formula	case	functional	remark	disproportionation energy U_eff for 2 D^q → D^(q+1) + D^(q−1), q = 0 [eV]
near-interface Si dangling bond backed by three C, SiO2 on 4H-SiC(11-20)	distance 0.8 Å from interface 2 into 4H-SiC	TASK	one site in one model; the same calculation in HSE06 failed its lab check	1.42